First-principles data

DFT (PBE) run on Ag2MnSnS4 [No. 121] finished: magnetic moment = 0.62 μ_B/atom
r2SCAN meta-GGA run on Mn5FeSn2 [Amm2], -1.2% biaxial strain in the (010) plane finished: magnetic moment = 2.13 μ_B/atom
DFT (PBEsol) run on LiDy4ReCd2 [No. 166] finished: magnetic moment = 2.43 μ_B/atom
r2SCAN meta-GGA run on CaMnO3 [Pm-3m] finished: magnetic moment = 0.00 μ_B/atom
DFT (PBE) run on MnFe2Co [No. 12] finished: magnetic moment = 2.06 μ_B/atom
DFT-LDA run on Co3Pt3Al2 [No. 69], (001)-layered antiferromagnetic order finished: magnetic moment = 0.00 μ_B/atom
r2SCAN meta-GGA run on Sr2NiTeO6 [I4/m] finished: magnetic moment = 0.00 μ_B/atom
optB88-vdW run on KFe2S6 [No. 227], P = 8 GPa (remark: not the ground state) finished: magnetic moment = 0.26 μ_B/atom
PBE+U run on Rb2CoZnF6 [No. 123] finished: magnetic moment = 0.30 μ_B/atom
MS2 run on CrMoC [No. 156], same cell size and shape as HfMoC (remark: doubtful) finished: magnetic moment = 0.52 μ_B/atom
DFT (PBEsol) run on MnPS3, sheet (remark: not the ground state; doubtful) finished: magnetic moment = 0.91 μ_B/atom
MS2 run on SrBeTiPb2 [No. 129], +0.75% equibiaxial strain in (001) (remark: doubtful) finished: magnetic moment = 0.38 μ_B/atom
WC run on MnZn3 [No. 221] (remark: not the ground state) finished: magnetic moment = 0.57 μ_B/atom
r2SCAN meta-GGA run on Sn2VSe6, freestanding sheet, in-plane εxx = εyy = +3% finished: magnetic moment = 0.13 μ_B/atom
DFT (PBEsol) run on rutile VO2, uniaxial strain ∥ [001]: -1% finished: magnetic moment = 0.32 μ_B/atom
optB88-vdW run on Mo2V2S7Se [No. 6] finished: magnetic moment = 0.10 μ_B/atom